Computed values

ZrTiS4 (P-3m1), P substituting for S (next to 3 Zr), 1 in 16
functional: r2SCAN0
remark: doubtful: the step to a band edge, which was taken from another method's bands, may not hold here
computed energy separation between the highest filled and lowest empty states: 0.000 eV